We ran LAK with a full core hole on r²SCAN geometries on the O atom (of those within 4 Å) whose 1s level changes most at an O vacancy (charge 0) in amorphous In-Ga oxide (In:Ga = 1:2) (remark: such values missed their lab check; a learned potential made the glass; some sites may ionize in a larger cell; some sites include a lasting rearrangement of the glass) and found that its onset of the O K-edge absorption (where the cross-section reaches 0.25 Mb, with 1 eV broadening, calibrated to ZnO's measured peak, mean over the 3 sites where it's bonded to 2 In and 2 Ga) is 531.63 eV, its onset of the O K-edge absorption (where the cross-section reaches 0.25 Mb, with 1 eV broadening, calibrated to ZnO's measured peak, mean over the 14 sites where it's bonded to 1 In and 2 Ga) is 532.17 eV, its centroid of the O K-edge absorption (over 528 to 548 eV, with 1 eV broadening, calibrated to ZnO's measured peak, mean over 33 sites) is 538.63 eV, its centroid of the O K-edge absorption (over 528 to 548 eV, with 1 eV broadening, calibrated to ZnO's measured peak, lowest of 33 sites) is 538.12 eV, its centroid of the O K-edge absorption (over 528 to 548 eV, with 1 eV broadening, calibrated to ZnO's measured peak, highest of 33 sites) is 539.17 eV and its scatter (1σ) of the centroid of the O K-edge absorption (over 33 sites) is 0.30 eV.